r2SCAN run on tetragonal AlAsB₂P₂ (I4̄m2, #119), +3% biaxial strain in the (100) plane, other dimensions held finished: energy relative to the unstrained cell = 26.28 meV/atom, mean in-plane stress, positive in tension = 8.796 GPa